Computed values

| Crystal | System | Method | Remark | Highest temperature of the ALD window (scanned from 50 to 400 °C) [°C] |
|---|---|---|---|---|
| Ru deposition on an Ru(0001) substrate by thermal ALD with sequential exposures to Ru(CH2CHCHCH2)(CO)3 and then H2 | doses: 10 Pa for 2 s then 100 Pa for 10 s, with 5 s purges | a mean-field microkinetic model on r2SCAN+rVV10//rev-vdW-DF2 (worse than guessing on published processes) | this model missed its lab check; the precursor already loosens a ligand as it lands; the model has no sink for the precursor's carbon, so any that stays limits growth; no sign that the precursor is stable | 400 |
| thermal ALD of Rh on Rh(211) from Rh(acac)(CO)2, then O2 | doses: 10 Pa for 2 s then 100 Pa for 10 s, with 5 s purges, acac: acetylacetonate | a mean-field microkinetic model on optB88-vdW//rev-vdW-DF2 (worse than guessing on published processes) | this model missed its lab check; every site acts as a step edge in the model; the precursor already loosens a ligand as it lands; the model has no sink for the precursor's carbon, so any that stays limits growth; no sign that the precursor is stable; saturation is unsure, as dense layers rebuild the surface | 400 |